Computed values

acetylacetone (enol) adsorbed on Si(111), with one H on each top Si atom, coverage 0.87 per nm², reacted: C5H9O2 (with H from the surface, on Si); ωB97M-V//r2SCAN+rVV10 (remark: not checked against measurements; other products may be lower); reactive adsorption energy from the gas (negative if exothermic) -1.36 eV
AlMe2Cl adsorbed on bare amorphous Al2O3, coverage 0.90 per nm², reacted: split into AlC2H6 (on Al and O) and Cl (on Al), 1 Al-Cl bond opened; rev-vdW-DF2//r2SCAN+rVV10 (remark: not checked against measurements; one small patch, and a learned potential made the glass; counts from the monomer, though the vapour can be largely dimers; other products may be lower); reactive adsorption energy from the gas (negative if exothermic) -2.94 eV
SiMe2Cl2 adsorbed on bare W(110), coverage 0.88 per nm², reacted: split into SiC2H6 (on W) and 2 × Cl (on W), 2 Si-Cl bonds opened; vdW-DF2 (remark: the same calculation in r2SCAN+rVV10 missed its lab check; other products may be lower); reactive adsorption energy from the gas (negative if exothermic) -1.98 eV
RuO4 on an amorphous Si2N2O substrate functionalized with NH2 (1.7/nm²), OH (3.4/nm²) and NH (3.4/nm²), coverage 0.85 per nm², reacted: RuNO4H2 (with NH2 from the surface, on Si); rev-vdW-DF2//r2SCAN+rVV10 (remark: not checked against measurements; one small patch, and a learned potential made the glass; the surface is metastable, as it has a lower form; other products may be lower); reactive adsorption energy from the gas (negative if exothermic) -0.22 eV
NF3/Cl/Si0.5Ge0.5(100)-(2×1) with 1 ML Cl, i.e. one Cl per surface dimer atom, coverage 0.82 per nm², reacted: split into NF (on Ge and Si), F (on Si) and F (on Ge), 2 F-N bonds opened; rev-vdW-DF2//r2SCAN+rVV10 (remark: not checked against measurements; one random arrangement of the alloy; other products may be lower); reactive adsorption energy from the gas (negative if exothermic) -4.65 eV
AsH3 adsorbed on bare rutile SnO2(110), coverage 0.78 per nm², reacted: split into AsH2 (on O) and H (on O), 1 As-H bond opened; RPBE-D3//r2SCAN+rVV10 (remark: not checked against measurements; electrons probably enter the slab's conduction band, so it's sensitive to the cell and method; depends on the slab's thickness; other products may be lower); reactive adsorption energy from the gas (negative if exothermic) -1.91 eV
BCl3 adsorbed on the clean Ti(0001) surface, coverage 0.84 per nm², reacted: split into B (on Ti) and 3 × Cl (on Ti), 3 B-Cl bonds opened; r2SCAN+rVV10 (remark: this method missed its lab check; the slab's magnetism is unchecked; the slab's magnetism is probably much exaggerated; other products may be lower); reactive adsorption energy from the gas (negative if exothermic) -6.38 eV
CF2 adsorbed on α-cristobalite SiO2(101) with 4.9 F per nm², coverage 0.61 per nm², reacted: CF3 (with F from the surface, on Si); r2SCAN+rVV10 (remark: not checked against measurements; other products may be lower); reactive adsorption energy from the gas (negative if exothermic) -0.87 eV
O3 adsorbed on monolayer MoS2 (freestanding), coverage 0.72 per nm², reacted: split into O (on S) and O2 (unbound), 1 O-O bond opened; r2SCAN+rVV10 (remark: not checked against measurements; other products may be lower); reactive adsorption energy from the gas (negative if exothermic) -2.50 eV
SiMe2(NMe2)2 adsorbed on bare β-Ga2O3(010), coverage 0.73 per nm², reacted: split into SiC4H12N (on Ga and O) and C2H6N (on Ga), 1 Si-N bond opened; RPBE-D3//r2SCAN+rVV10 (remark: not checked against measurements; the surface is metastable, as it has a lower form; other products may be lower); reactive adsorption energy from the gas (negative if exothermic) -3.45 eV
O2 on OH/H-terminated Ge(100)-(2×1), one of each per dimer, with the OH groups all on one side of the dimer row, coverage 0.78 per nm², reacted: 2 of its O on 1 Ge, inserted into a surface bond, and in the surface 1 Ge-Ge bond opened; HSE06-D3//r2SCAN+rVV10 (remark: not checked against measurements; other products may be lower); reactive adsorption energy from the gas (negative if exothermic) -1.35 eV
CF2(ads) on surface-fluorinated wurtzite-structure ZnO(10-10) with 11.9 F per 100 Å², coverage 0.75 per nm², reacted: split into CF (on O and Zn) and F (on Zn), 1 C-F bond opened; rev-vdW-DF2//r2SCAN+rVV10 (remark: not checked against measurements; the surface is metastable, as it has a lower form; other products may be lower); reactive adsorption energy from the gas (negative if exothermic) -1.95 eV
SiBr4 adsorbed on bare Cu(111), coverage 1.14 per nm², reacted: split into SiBr3 (on Cu) and Br (on Cu), 1 Br-Si bond opened; vdW-DF2 (remark: the same calculation in r2SCAN+rVV10 missed its lab check; other products may be lower); reactive adsorption energy from the gas (negative if exothermic) -1.17 eV
Hf(NMe2)4 adsorbed on hydroxylated bixbyite In2O3(111), with 3.4 bridging OH per nm², coverage 0.56 per nm², reacted: HfC8H25N4 (with H from the surface, on In and O); RPBE-D3//r2SCAN+rVV10 (remark: not checked against measurements; other products may be lower); reactive adsorption energy from the gas (negative if exothermic) -2.13 eV
SiMe3F adsorbed on hydroxylated monoclinic HfO2(-111), with 2.3 terminal OH and 2.3 bridging OH per nm², coverage 0.76 per nm², reacted: split into SiC3H9 (on O) and F (on Hf), 1 Si-F bond opened; r2SCAN+rVV10 (remark: not checked against measurements; other products may be lower); reactive adsorption energy from the gas (negative if exothermic) -1.51 eV
acetylacetone (enol) adsorbed on hydroxylated bixbyite Y2O3(111), with 3.1 bridging OH per nm², coverage 0.52 per nm², reacted: split into C5H7O2 (on Y) and H (on O), 1 O-H bond opened; HSE06-D3//r2SCAN+rVV10 (remark: not checked against measurements; other products may be lower); reactive adsorption energy from the gas (negative if exothermic) -2.63 eV